Computed values

r2SCAN predicts that ScTiCuGa (F-43m) has a mean Sc Bader volume of 11.1 Å^3, a mean Ti Bader volume of 12.9 Å^3, a mean Cu Bader volume of 19.0 Å^3 and a mean Ga Bader volume of 23.0 Å^3. r²SCAN+U gives O9PuRb3U2 (P3m1) a mean Rb Bader volume of 22.3 Å^3, a mean U Bader volume of 14.8 Å^3, a mean Pu Bader volume of 16.2 Å^3 and a mean O Bader volume of 14.8 Å^3. r2SCAN predicts that Al4Rh2Sc5 (Pbam) has a mean Sc Bader volume of 11.7 Å^3, a mean Rh Bader volume of 26.0 Å^3 and a mean Al Bader volume of 23.4 Å^3. r2SCAN gives CaCu2Ga2La (P-3m1) a mean Ca Bader volume of 14.2 Å^3, a mean La Bader volume of 23.5 Å^3, a mean Cu Bader volume of 21.4 Å^3 and a mean Ga Bader volume of 24.5 Å^3.